Computed values

When SbGe2 (P2) is calculated with DFT (PBEsol), the mean distance from Ge to its 6 nearest neighbours is 2.799 Å.

When Sn2SiGeO8 (Immm) is calculated with DFT (PBEsol), the mean distance from Ge to its 6 nearest neighbours is 1.924 Å.

When SnGe2SiO8 (P2) is calculated with DFT (PBE), the mean distance from Ge to its 6 nearest neighbours is 1.931 Å.

When SnGe3Se2S2 (Pm) is calculated with DFT (PBEsol), the mean distance from Ge to its 6 nearest neighbours is 2.809 Å.

When Ge2Sn4S3Se3 (P2/m) is calculated with DFT (PBEsol), the mean distance from Ge to its 6 nearest neighbours is 2.768 Å.

When Pb2Ge2SSeTe2 (Pmm2) is calculated with DFT (PBE), the mean distance from Ge to its 6 nearest neighbours is 3.099 Å.

We ran DFT (PBE) on Cd2Zn2SnGeO8 (Pmm2) and found that its mean distance from Ge to its 6 nearest neighbours is 2.006 Å.

We ran DFT (PBEsol) on Pd2Pt2Si3Ge (Pm) and found that its mean distance from Ge to its 6 nearest neighbours is 2.558 Å and its mean distance from Si to its 6 nearest neighbours is 2.513 Å.